When YAgZnAl2 (I4mm) is calculated with DFT-PBEsol, the bulk resistivity at room temperature is 15 μΩ cm.
We ran DFT-r2SCAN on GaZn2SrGe (Imm2, No. 44) and found that its bulk resistivity at room temperature is 18 μΩ cm.
When RhPdSrGe2 (I-4m2, No. 119) is calculated with DFT-PBEsol, the bulk resistivity at room temperature is 29 μΩ cm.
When Cu3BS4 (I-42m, No. 121) is calculated with DFT-r2SCAN, the bulk resistivity at room temperature is 31 μΩ cm.
We ran DFT-PBEsol on RuRh3 (Cmmm) and found that its bulk resistivity at room temperature is 7 μΩ cm.
When ZnCaGe (F-43m, No. 216) is calculated with DFT-PBEsol (remark: doubtful), the bulk resistivity at room temperature is 47 μΩ cm.
We ran DFT-PBEsol on Zn4YCd (P6/mmm, No. 191) and found that its bulk resistivity at room temperature is 26 μΩ cm.
We ran DFT-r2SCAN on RuPtW (P4/nmm, No. 129) (at the lattice parameters of WPtCu) and found that its bulk resistivity at room temperature is 19 μΩ cm.
We ran DFT-r2SCAN on Ga6HfMg (P4/mmm, No. 123) and found that its bulk resistivity at room temperature is 20 μΩ cm.
When WTa3 (Cmcm, No. 63) is calculated with DFT-PBEsol, the bulk resistivity at room temperature is 11 μΩ cm.
We ran DFT-PBEsol on Sn2Au2CaSr (P-3m1, No. 164) and found that its bulk resistivity at room temperature is 26 μΩ cm.
We ran DFT-r2SCAN on ZrAg5Sb (P4/mmm) and found that its bulk resistivity at room temperature is 47 μΩ cm.
When NbTa2HfC4 (Pmmm, No. 47) is calculated with DFT-PBEsol, the bulk resistivity at room temperature is 24 μΩ cm.
When Pt6WV (P-6m2, No. 187) is calculated with DFT-r2SCAN, the bulk resistivity at room temperature is 20 μΩ cm.
We ran DFT-r2SCAN on Ir3Zn (P4/mmm) and found that its bulk resistivity at room temperature is 8 μΩ cm.
When ZnRhPtTi (I-4m2, No. 119) (at the lattice parameters of TiPtNiZn) is calculated with DFT-r2SCAN, the bulk resistivity at room temperature is 9 μΩ cm.
When TaHfB4 (P6/mmm, No. 191) (at the lattice parameters of HfZrB4) is calculated with DFT-r2SCAN, the bulk resistivity at room temperature is 10 μΩ cm.
We ran DFT-PBEsol on NbPdAl (I4mm) and found that its bulk resistivity at room temperature is 12 μΩ cm.
When SrCaPtAu (F-43m) is calculated with DFT-r2SCAN, the bulk resistivity at room temperature is 14 μΩ cm.
When AgCu2Sn (I-4m2) is calculated with DFT-PBEsol, the bulk resistivity at room temperature is 8 μΩ cm.
We ran DFT-r2SCAN on InZnCu (F-43m, No. 216) and found that its bulk resistivity at room temperature is 5 μΩ cm.
When Zn2Ru4ZrGe (P4/mmm, No. 123) is calculated with DFT-r2SCAN, the bulk resistivity at room temperature is 24 μΩ cm.
When SnIn2AgAu2 (P-4m2, No. 115) is calculated with DFT-PBEsol, the bulk resistivity at room temperature is 14 μΩ cm.
When CdLa2Si (Fm-3m, No. 225) is calculated with DFT-PBEsol, the bulk resistivity at room temperature is 56 μΩ cm.
When VRh3 (Pm-3m) is calculated with DFT-r2SCAN, the bulk resistivity at room temperature is 10 μΩ cm.
When ZnNb2Ti3 (Cmmm, No. 65) is calculated with DFT-PBEsol (remark: doubtful), the bulk resistivity at room temperature is 70 μΩ cm.
We ran DFT-PBEsol on Ca2CuAl3 (R-3m) and found that its bulk resistivity at room temperature is 16 μΩ cm.
When Mo2Nb (Cmme, No. 67) is calculated with DFT-PBEsol, the bulk resistivity at room temperature is 7 μΩ cm.
When Ti2MgB6 (P6/mmm, No. 191) is calculated with DFT-r2SCAN, the bulk resistivity at room temperature is 11 μΩ cm.
When ReWTa2P4 (P-6m2, No. 187) is calculated with DFT-PBEsol, the bulk resistivity at room temperature is 25 μΩ cm.
We ran DFT-r2SCAN on MgB (R-3m, No. 166) and found that its bulk resistivity at room temperature is 6 μΩ cm.
We ran DFT-r2SCAN on In2Rh (Fm-3m, No. 225) (at the lattice parameters of AuIn2) and found that its bulk resistivity at room temperature is 12 μΩ cm.